First-principles data

At the r2SCAN meta-GGA level, MgSi in Cmcm, no. 63 shows an interband ε_2 at 0.5 eV of 16, an interband ε_2 at 0.75 eV of 8.8, an interband ε_2 at 1 eV of 6.2, an interband ε_2 at 1.25 eV of 6.0, an interband ε_2 at 1.5 eV of 7.3 and an interband ε_2 at 2 eV of 14.

At the r2SCAN+rVV10 level, La6Ge3I5 in C2/m, no. 12 shows an interband ε_2 at 3 eV of 5.6 and an interband ε_2 at 5 eV of 6.9.

According to r2SCAN meta-GGA, Sn3Zn4CdSr2 in P-4m2, no. 115 has an interband ε_2 at 3 eV of 20 and an interband ε_2 at 5 eV of 4.8.

According to r2SCAN meta-GGA, RhCaAs in P2_13, no. 198 has an interband ε_2 at 3 eV of 11 and an interband ε_2 at 5 eV of 5.1.

According to r2SCAN meta-GGA, NbVNiRh in Pmmm has an interband ε_2 at 0.5 eV of 77, an interband ε_2 at 0.75 eV of 66, an interband ε_2 at 1 eV of 53, an interband ε_2 at 1.25 eV of 45, an interband ε_2 at 1.5 eV of 42 and an interband ε_2 at 2 eV of 29.

According to r2SCAN meta-GGA, AuPd2Ca2 in C2/c, no. 15 has an interband ε_2 at 0.5 eV of 35, an interband ε_2 at 0.75 eV of 42, an interband ε_2 at 1 eV of 25, an interband ε_2 at 1.25 eV of 21, an interband ε_2 at 1.5 eV of 20 and an interband ε_2 at 2 eV of 13.

According to r2SCAN meta-GGA, GaIn2Ag8 in C2/m, no. 12 has an interband ε_2 at 0.5 eV of 92, an interband ε_2 at 0.75 eV of 50, an interband ε_2 at 1 eV of 30, an interband ε_2 at 1.25 eV of 19, an interband ε_2 at 1.5 eV of 15 and an interband ε_2 at 2 eV of 12.

At the r2SCAN meta-GGA level, Ir2RhZr3 in Immm, no. 71 shows an interband ε_2 at 0.5 eV of 38, an interband ε_2 at 0.75 eV of 40, an interband ε_2 at 1 eV of 30, an interband ε_2 at 1.25 eV of 27, an interband ε_2 at 1.5 eV of 24 and an interband ε_2 at 2 eV of 24.

At the r2SCAN meta-GGA level, Ni3YSi2 in P6_3/mmc, no. 194 shows an interband ε_2 at 0.5 eV of 65, an interband ε_2 at 0.75 eV of 41, an interband ε_2 at 1 eV of 26, an interband ε_2 at 1.25 eV of 18, an interband ε_2 at 1.5 eV of 14 and an interband ε_2 at 2 eV of 11.

According to r2SCAN meta-GGA, Ca2YbB2O6 in C2/m, no. 12 has an interband ε_2 at 3 eV of 0.99 and an interband ε_2 at 5 eV of 0.24.

According to r2SCAN meta-GGA, Cr3W in Fm-3m, no. 225 has an interband ε_2 at 3 eV of 32 and an interband ε_2 at 5 eV of 18.

At the r2SCAN+rVV10 level, MgLa3O in Imm2, no. 44 shows an interband ε_2 at 3 eV of 6.1 and an interband ε_2 at 5 eV of 3.4.